With HSE06, we obtain for Er-doped m-ZrO2 (P21/c), 6.25 cat% Er, with 1.56% compensating O vacancies (fully relaxed Zr30Er2O63 supercell, one special quasi-random structure) (remark: not checked against measurements) a mean optical permittivity of 4.43.
Calculations on an In atom (bonded to 5 O at 2.06 to 2.36 Å) in In-Ga-Zn oxide (amorphous, 1:3:2 metal atomic ratio) (quenched, defect-free, sample ID 4) with LAK on r²SCAN geometries (remark: such values missed their lab check, which had only other elements; a learned potential made the glass) yield a quadrupole coupling C_Q of ¹¹⁵In of -274 MHz.
With ωB97M-V//ωB97X-D3(BJ), we obtain for dissociative electron attachment to gas-phase SiFBr2 yielding SiBr2⁻ + F (remark: not checked against measurements) a thermochemical threshold energy at 0 K of 3.16 eV.
Calculations on the reaction of [Zn(C2H7NO)(H2O)4]²⁺ with C2H7NO in water to give [Zn(C2H7NO)2(H2O)2]²⁺ and 2 H2O (ligand, in any protonation state: ethanolamine) with ωB97M-V/SMD//B3LYP-D4 with 12 explicit outer waters plus a DLPNO-CCSD(T) correction found without them (remark: the same calculation in ωB97M-V/SMD missed its lab check; the method's mean absolute error on like measurements is 2.3 log units) yield a log10 of the binding constant at 25 °C of 3.8.
With PBE0-D3(BJ)//ωB97X-D3(BJ), we obtain for the gas-phase dissociative ionization e⁻ + Ru(CO)4(PH3) → Ru(CO)4 + PH3⁺ + 2 e⁻ (remark: not checked against measurements) a thermochemical threshold energy at 0 K of 11.01 eV.
Calculations on the reaction [C5H7O2]* + Ru(tmm)(CO)3 → [C5H7O2]Ru(tmm)(CO)2* + CO (Ru(tmm)(CO)3 = tricarbonyl(trimethylenemethane)ruthenium) at a full inhibitor layer of acetylacetone (enol) (bound by Hacac → C5H7O2* + ½ H2; 2.7 per nm²) on bare Co(0001) slab (1.47 nm² surface unit cell, gas-phase pressure of 10 Pa) with transition-state theory on r²SCAN+rVV10 (remark: not checked against measurements; an unconfirmed saddle; with estimated vibrations) yield a log10 of the prefactor of the reaction from the adsorbed state in s⁻¹ (250 °C) of 12.5 and a log10 of the rate constant of the reaction from the adsorbed state in s⁻¹ (250 °C) of -6.7.
With r²SCAN-D4//ωB97X-D3(BJ), we obtain for the gas-phase dissociative electron attachment e⁻ + SnMeBr3 → SnMeBr2⁻ + Br (remark: not checked against measurements) a thermochemical threshold energy at 0 K of 0.10 eV.
With ωB97M(2)//PBE0-D3(BJ), we obtain for the gas-phase reaction AlMeCl2(OMe2) → AlMeCl2 + Me2O (remark: this method missed its lab check) a bond dissociation enthalpy at 298 K of 116.7 kJ/mol.
Calculations on gaseous ReS (name: rhenium monosulfide) with B2GP-PLYP-D3(BJ)//ωB97X-D3(BJ) (remark: not checked against measurements; includes a large, rough spin-orbit shift) yield an anion vertical detachment energy of 2.08 eV.
With GGA-PBEsol, we obtain for the band of the O-H stretch of weakly hydrogen-bonded OH bonded to Si (one mode per cell) at the reacting site after the step O-H* + SiCl4 → O-SiCl3* + HCl on amorphous SiO2 surface with 4.1 OH groups per nm² (lateral cell size 1.5 nm²) (remark: not checked against measurements; one small patch, and a learned potential made the glass; the product may have lower forms) an infrared intensity (per cell, field normal to the surface) of 53 km/mol.
With LAK on r²SCAN geometries, we obtain for an H atom (neighbours Ga at 1.67 Å (which has 3 O), In at 1.97 Å (5 O); nearest O at 2.71 and 2.73 Å) at an O vacancy holding one H (charge -1; as H on metal; the missing O was bonded to 2 In and 2 Ga; nearest metals Ga at 2.0 Å, In at 2.2 Å, In at 2.4 Å, Ga at 2.5 Å and Ga at 3.3 Å) in amorphous indium-gallium oxide (3:1 In:Ga) (remark: such values missed their lab check, which had only other elements; a learned potential made the glass; it may ionize in a larger cell; metals trap two of the electrons, and in HSE06 such forms are almost never as stable as charge +1; includes a lasting rearrangement of the glass) a quadrupole coupling C_Q of ²H of 0.071 MHz and a field-gradient asymmetry η of 0.26.
With HSE06 on r²SCAN geometries, we obtain for an O atom (bonded to 2 In and 2 Zn; to 2 In and 1 Zn without the defect; 3.61 Å from the defect) at interstitial H (charge -1; as H on metal; nearest metals Zn at 1.8 Å, In at 1.9 Å, Zn at 2.4 Å, In at 3.3 Å and Zn at 3.4 Å) in In-Ga-Zn oxide (amorphous, 2:1:2 metal atomic ratio) (remark: such values missed their lab check; a learned potential made the glass; usually not the lowest form at this charge; the sign means little, as η is near 1) a quadrupole coupling C_Q of ¹⁷O of -2.58 MHz.
With HSE06 ΔSCF on r²SCAN+rVV10 geometries, we obtain for a C atom (in C5H6F3O2; bonded to H and 2 C) of reacted trifluoroacetylacetone (enol) (turned into C5H6F3O2 (with H from the slab, on Si)) on Si(100)-(2×1), with one H on each dimer atom (coverage 0.85 per nm²) (remark: not checked against measurements; other products may be lower) a core-level C 1s binding-energy shift (relative to C bonded to H and 2 C in gaseous Htfac) of -2.02 eV.
Calculations on an In atom (bonded to 5 O; to 6 O without the defect; 2.52 Å from the defect) at an O vacancy (charge +2; the missing O was bonded to 1 In, 2 Ga and 1 Zn; nearest metals Ga at 2.4 Å, Zn at 2.5 Å, In at 2.5 Å, Ga at 2.8 Å and Ga at 3.6 Å) in In-Ga-Zn oxide (amorphous, 1:2:1 metal atomic ratio) with r²SCAN (remark: such values missed their lab check, which had only other elements; a learned potential made the glass) yield a quadrupole coupling C_Q of ¹¹⁵In of 268 MHz and a field-gradient asymmetry η of 0.15.
With GGA-PBEsol, we obtain for a single Cu adatom at a B-type step on Cu(111) with Si in every other edge site (remark: the added element's arrangement is assumed) an energy at the step's foot relative to the terrace of -0.662 eV.
With transition-state theory on rev-vdW-DF2//r²SCAN+rVV10, we obtain for HfCl4 adsorbed on a full inhibitor layer of ethanethiol (bound by EtSH → C2H5S* + ½ H2; 6.3 per nm²) on bare Ru(0001) (1.57 nm² cell, gas at 10 Pa) (remark: not checked against measurements; with estimated vibrations) a log10 of the equilibrium fractional coverage by the intact molecule, ignoring reactions (250 °C) of -10.8.
Calculations on an O atom (bonded to 3 In and 1 Ga; 3.17 Å from the defect) at an O vacancy holding one H (charge +1; as H on metal; the missing O was bonded to 2 In and 1 Zn; nearest metals In at 1.8 Å, Zn at 1.9 Å, In at 2.1 Å, In at 3.3 Å and Zn at 3.4 Å) in In-Ga-Zn oxide (amorphous, 3:1:1 metal atomic ratio) with HSE06 on r²SCAN geometries (remark: such values missed their lab check; a learned potential made the glass; includes a lasting rearrangement of the glass; the sign means little, as η is near 1) yield a quadrupole coupling C_Q of ¹⁷O of 0.92 MHz.
With r²SCAN, we obtain for polar orthorhombic (Pca21) ZrO2 with Y on 3.12% of the cation sites and Nb on 3.12% of the cation sites (stress-free, one quasi-random Zr30YNbO64 cell, uniform polarization reversal through the tetragonal structure) (remark: the same calculation in r2SCAN+rVV10 missed its lab check; real films switch at far lower fields) an intrinsic coercive field from the path's steepest slope (forward) of 9.4 MV/cm and an intrinsic coercive field from the path's steepest slope (backward) of 9.3 MV/cm.
Calculations on WCl5 adsorbed on a full inhibitor layer of acetic acid (bound by AcOH → C2H3O2* + ½ H2; 7.4 per nm²), less one molecule per cell, on bare W(110) (1.48 nm² cell, gas at 10 Pa) with transition-state theory on rev-vdW-DF2//r²SCAN+rVV10 (remark: not checked against measurements; each molecule is taken to wait as the bound ion; the adsorbed precursor is ionized, so this holds only at about one per cell; with estimated vibrations) yield a log10 of the equilibrium fractional coverage by the intact molecule, ignoring reactions (400 °C) of -4.7.
Calculations on gaseous Mo(tBu)F5 (name: (tert-butyl)pentafluoromolybdenum) with ωB97X-D3(BJ) yield a largest F-Mo-F angle of 153 degrees.
With r²SCAN+rVV10 with PBEsol's Born charges and ε∞, we obtain for perovskite SrTiO3:Ba (3 Ba_Sr per 4 f.u.) (lowest arrangement found, (001) film at +1% biaxial strain, space group Pmm2, pseudocubic axes a ≤ b, single domain at 0 K and fixed strain) (remark: this method missed its lab check; for one orientation of the dopants; the cell is polar, so this may be a frozen ferroelectric's response; omits the quantum motion that keeps real SrTiO3 non-polar) a mean static permittivity of 171, a static permittivity normal to the film of 431, a static permittivity along a of 41.7, a static permittivity along b of 41.7 and a static permittivity along c of 431.
Calculations on the Si-Si cleavage reaction between F⁻(aq) and the SiF3-SiH3 cluster model of silicon (3 additional explicit H₂O, etchant at 1 mol L⁻¹, associative reaction path) with ωB97M-V/SMD//B3LYP-D4 (remark: this method missed its lab check; the change with temperature is unreliable) yield a Gibbs energy barrier at 80 °C (largest rise from the reactants or any minimum reached first) of 75.7 kJ/mol and a log10 of the Eyring rate per bond in s⁻¹ (80 °C, 1 mol/L of etchant) of 1.7.
With scalar-relativistic CCSD(T), we obtain for the C + Cd system (two neutral atoms in free space) (lowest electronic state found, relative to the separated-atom limit) (remark: not checked against measurements) an interaction energy (1 Å apart) of 45.42 eV, an interaction energy (1.1 Å apart) of 29.25 eV, an interaction energy (1.2 Å apart) of 18.86 eV, an interaction energy (1.3 Å apart) of 11.96 eV, an interaction energy (1.4 Å apart) of 7.383 eV and an interaction energy (1.5 Å apart) of 4.300 eV.
With DD-r²SCAN, we obtain for a Ga-on-Zn antisite neighboring an In vacancy in monoclinic IGZO [No. 10] (chemically ordered cations, lowest-energy relaxed structure in each charge state) (remark: the supercell may bias an open shell's anisotropy; not checked against measurements) a slope of the formation energy with tensile biaxial strain in the (001) plane (charge -1, Fermi level at the valence band top) of 65 meV/% and a slope of the formation energy with tensile strain under uniaxial stress along [100] (charge -1, Fermi level at the valence band top) of 46 meV/%.
Calculations on gadolinium- and cerium-doped Pca2_1 HfO2 with the two dopants on 6.25% and 3.12% of the cation sites respectively and 1.56% of the O sites vacant for charge compensation (fully relaxed Hf29Gd2CeO63 supercell, one special quasi-random structure) with GGA-PBEsol (remark: not checked against measurements) yield a mean optical permittivity of 5.18.
Calculations on the gas-phase reaction Al(dmap)Cl2 → AlHCl2 + CH3N(CH3)CH2C(CH3)O (dmap: 1-dimethylamino-2-propoxide) with PBE0-D3(BJ) yield a magnitude of the transition state's imaginary frequency of 437 cm-1, a C-H distance in the transition state (breaking bond) of 1.964 Å, a Al-O distance in the transition state (breaking bond) of 1.923 Å and a Al-H distance in the transition state (forming bond) of 1.664 Å.
Calculations on SiMe2(NMe2)2 adsorbed on fluorinated monoclinic HfO2(001), with 7.6 bridging F per nm² (molecular adsorption, coverage 0.95 nm⁻²) with HSE06-D3//r²SCAN+rVV10 (remark: not checked against measurements; one of several forms of this termination; the surface is metastable, as it has a lower form) yield an adsorption energy (negative if bound) of -1.35 eV.
With RPBE ΔSCF on r²SCAN+rVV10 geometries, we obtain for an O atom (bonded to N, and to Ti of the surface) of intact adsorbed N2O on bare C54-TiSi2(001) (coverage 0.64 per nm²) (remark: its lab check passed, but had no case like this; the thin slab distorts; the surface is metastable, as it has a lower form; at best metastable, as a reacted form is lower) a core-level O 1s binding energy (from the Fermi level, calibrated to one measured line) of 531.07 eV.
Calculations on the reaction O-H* + O-GaMe2* → (O)2GaMe* + CH4 (later ligand exchange; following O-H* + GaMe3 → O-GaMe2* + CH4; the grafted Ga is bonded to one O and one OH of the surface) on hydroxylated (010) surface of β-Ga2O3 with terminal and bridging OH densities of 5.8 and 5.8 nm⁻², respectively (1.37 nm² slab cell) with r²SCAN+rVV10 yield a H-C distance at the transition state (a bond that the reaction forms) of 1.36 Å, a Ga-O distance at the transition state (a bond that the reaction forms) of 2.08 Å, a O-H distance at the transition state (a bond that the reaction breaks) of 1.27 Å, a Ga-C distance at the transition state (a bond that the reaction breaks) of 2.22 Å and a lower bound on the transition state's imaginary frequency of 1048 cm-1.
Calculations on Mg_Ga with added H near the a-Al2O3/a-InGa3Zn2O8 interface (d_int = 2.3 Å (in a-InGa3Zn2O8, from interface #1)) with HSE06 (remark: one site in one model; not checked against measurements) yield a binding energy (positive if bound) relative to a free H atom (charge 0 before and after) of 5.08 eV, a binding energy (positive if bound) relative to a free H atom (Fermi level at the VBM of amorphous InGa3Zn2O8) of 5.08 eV, a binding energy (positive if bound) relative to a free H atom (Fermi level at mid-gap of amorphous InGa3Zn2O8) of 4.61 eV and a binding energy (positive if bound) relative to a free H atom (Fermi level at the CBM of amorphous InGa3Zn2O8) of 3.18 eV.
Calculations on Y on Hf's site in HfZrO4 [Pc] (net spin 1 μB at charge 0 and 0 μB at charge -1) with HISS (remark: the same atoms are lower as another defect; the host also self-traps holes; such values missed their lab check) yield a vertical photoionization energy (hole release from charge 0) of 2.51 eV.
With RPBE//rev-vdW-DF2, we obtain for Al(acac)Cl adsorbed on Al/Sc-terminated Al3Sc(111) (acac: acetylacetonate) (remark: the same calculation in rev-vdW-DF2 missed its lab check; some starts fell apart, so it may be short-lived) a formation energy (against Al(s), CH4(g), H2O(g), HCl(g) and H2(g)) of 3.49 eV.